Simulation summary

According to r2SCAN with HSE06 band edges, a barium interstitial (Ba_i) in Ba4Ti3O10 (#42) (remark: further charges may be stable) has a number of unpaired spins in charge state +2 of 0.00 and a number of unpaired spins in charge state +1 of 1.
At the r2SCAN with HSE06 band edges level, Ba vacancy in Ba2Mg(BO3)2 (R-3m) (remark: further charges may be stable) shows a number of unpaired spins in charge state -1 of 1 and a number of unpaired spins in charge state -2 of 0.00.
According to r2SCAN with HSE06 band edges, a barium-on-zirconium antisite defect (Ba_Zr) in Ba2Zr7O16 (#148) (on the 18f position with (x, y, z) = (0.0, 0.37, 0.88)) (remark: further charges may be stable) has a number of unpaired spins in charge state 0 of 0.00, a number of unpaired spins in charge state -1 of 1 and a number of unpaired spins in charge state -2 of 0.00.
According to r2SCAN with HSE06 band edges, a fluorine interstitial (F_i) in Ba(AsF6)F (#2) has a number of unpaired spins in charge state +1 of 0.00, a number of unpaired spins in charge state 0 of 1 and a number of unpaired spins in charge state -1 of 0.00.
At the r2SCAN with HSE06 band edges level, Hf on Sr's site in Sr2Hf3O8 (C2/m) (remark: further charges may be stable) shows a number of unpaired spins in charge state +2 of 0.00, a number of unpaired spins in charge state +1 of 1, a number of unpaired spins in charge state -1 of 1, a number of unpaired spins in charge state -2 of 0.00 and a number of unpaired spins in charge state -3 of 1.
According to r2SCAN+rVV10 with HSE06 band edges, a sulfur-site vacancy (V_S) in BaZnSnS4 (#43) (at (0.13, 0.46, 0.88) on the 16b Wyckoff position) (remark: further charges may be stable) has a number of unpaired spins in charge state +2 of 0.00, a number of unpaired spins in charge state +1 of 1 and a number of unpaired spins in charge state 0 of 0.00.
At the r2SCAN+rVV10 with HSE06 band edges level, a phosphorus interstitial (P_i) in In4As3P (#25) shows a number of unpaired spins in charge state +1 of 0.00 and a number of unpaired spins in charge state 0 of 1.
According to r2SCAN+rVV10 with HSE06 band edges, an aluminum-site vacancy (V_Al) in Cu2GaAlTe4 (#82) has a number of unpaired spins in charge state 0 of 1, a number of unpaired spins in charge state -2 of 1 and a number of unpaired spins in charge state -3 of 0.00.
According to r2SCAN with HSE06 band edges, substitutional silicon on the phosphorus site (Si_P) in β-CdP2 (at (0.19, 0.71, 0.43) on the 8b Wyckoff position) has a number of unpaired spins in charge state +1 of 0.00, a number of unpaired spins in charge state 0 of 1 and a number of unpaired spins in charge state -1 of 0.00.
At the r2SCAN+rVV10 with HSE06 band edges level, substitutional antimony on the tin site (Sb_Sn) in ZrSnS3 (#62) (remark: further charges may be stable) shows a number of unpaired spins in charge state +1 of 0.00 and a number of unpaired spins in charge state 0 of 1.
According to r2SCAN+rVV10 with HSE06 band edges, hydrogen in an interstitial position (H_i) in AgCu2NbSe4 (#111) has a number of unpaired spins in charge state +1 of 0.00, a number of unpaired spins in charge state 0 of 1 and a number of unpaired spins in charge state -1 of 0.00.
According to r2SCAN+rVV10 with HSE06 band edges, substitutional fluorine on the selenium site (F_Se) in InSiSe3 (#162) has a number of unpaired spins in charge state +1 of 0.00, a number of unpaired spins in charge state 0 of 1 and a number of unpaired spins in charge state -1 of 0.00.
At the r2SCAN+rVV10 with HSE06 band edges level, Fe on Bi's site in Bi2TeS2 (R3m) (site 3a at 0 0 0) shows a number of unpaired spins in charge state +3 of 4, a number of unpaired spins in charge state +2 of 3, a number of unpaired spins in charge state 0 of 5 and a number of unpaired spins in charge state -1 of 4.
At the r2SCAN with HSE06 band edges level, substitutional magnesium on the lanthanum site (Mg_La) in tetragonal LaOF (remark: further charges may be stable) shows a number of unpaired spins in charge state 0 of 1 and a number of unpaired spins in charge state -1 of 0.00.
At the r2SCAN with HSE06 band edges level, Mg on Al's site in AgZn2AlSe4 (I-42m) shows a number of unpaired spins in charge state 0 of 1 and a number of unpaired spins in charge state -1 of 0.00.
At the r2SCAN with HSE06 band edges level, an oxygen interstitial (O_i) in Na2Te2O5 (#15) (remark: further charges may be stable) shows a number of unpaired spins in charge state 0 of 0.00, a number of unpaired spins in charge state -1 of 1 and a number of unpaired spins in charge state -2 of 0.00.